DFT results

Calculations on F on the O site (site 7 of 8) in Ca2Ru3O8 (P1) (1 in 16) with PBEsol (remark: doubtful: the moment doesn't fit the electron count, so bands are partly filled on this k-mesh) yield a density of electronic states g(E) within roughly 0.4 eV on either side of the Fermi level of 0.537 states/eV per atom, a spin polarization near the Fermi level of -7.07 %, a total magnetization of the cell of 2.012 μ_B and a highest spin moment of any atom of 0.888 μ_B.
With r²SCAN, we obtain for the TiRuSi(010) surface (Pnma) (3.9 Å film) a work function of 4.34 eV.
With r²SCAN, we obtain for the Sc4RhAu2Ag(10-10) surface (R-3m) (4.1 Å film) a nearest-neighbor distance averaged over all atoms of 2.668 Å, a film thickness t from the outermost nuclear positions of 3.163 Å and a smallest interatomic separation of 2.414 Å.
With OFR2, we obtain for a neutral Ti vacancy in TiTaGe (P31m) (27-atom cell) a density of electronic states g(E) within roughly 0.4 eV on either side of the Fermi level of 0.479 states/eV per atom.
Calculations on TeSe2 (C2) with r2SCAN+D3(BJ) yield an electron effective mass m* of 0.15 m₀.
With SevenNet-l3i5+D3(BJ) (machine-learned potential), we obtain for I on the Se site (site 2 of 3) in ordered In0.25Ga0.75Te0.25Se0.75 (P3m1) (1 in 12) a substitution energy E_sub of 0.20 eV.
Calculations on the AuNi3Sn3(010) surface (Cm) (6.0 Å film) with EV93 yield a work function of 3.96 eV.
Calculations on AlMgZnSbO6 (R3) with r²SCAN yield an electron effective mass m* of 0.33 m₀.
Calculations on Ag on the Pd site (5-fold site) in Sr2Pd3AlSi4 (C222) (1 in 9) with MVS yield a density of electronic states g(E) within roughly 0.4 eV on either side of the Fermi level of 0.350 states/eV per atom.
With r²SCAN, we obtain for BaCaCdPAs (Cmc21) a V/N of 27.7 Å³/atom.
Calculations on the (100) surface of MnIr2Ni6 (P-1) (8.6 Å film) with LDA (remark: not the ground state) yield a density of electronic states g(E) within roughly 0.2 eV on either side of the Fermi level of 1.952 states/eV per atom, a spin polarization near the Fermi level of -13.82 % and a highest spin moment of any atom of 2.923 μ_B.
With r²SCAN, we obtain for a neutral In-on-Hf antisite (site 2 of 2) in Hf2InTe4 (P2/m) (28-atom cell) a mean outward relaxation of the nearest neighbours around the defect of 0.099 Å and a max. displacement of host atoms of 0.136 Å.
Calculations on a neutral Sb antisite on the As site in ordered ScAs0.25Sb0.75 (Cmmm) (32-atom cell) with HSE06 yield a density of electronic states g(E) within roughly 0.4 eV on either side of the Fermi level of 0.124 states/eV per atom.
Calculations on Ga on the Zn site in ordered RbMg0.5Zn0.5F3 (P4/mmm) (1 in 4) with evGW@r2SCAN yield a calculated largest gap near E_F of 5.709 eV and a calculated gap between the highest occupied and lowest unoccupied levels of 3.953 eV.
Calculations on Li3PdGa2Al3 (P-62m) with PBEsol yield a density of electronic states g(E) within roughly 0.4 eV on either side of the Fermi level of 0.291 states/eV per atom.
Calculations on the ordered PbS0.2Te0.8(010) surface (C2/m) (9.0 Å film) with HSE06 yield an electron affinity of 3.55 eV.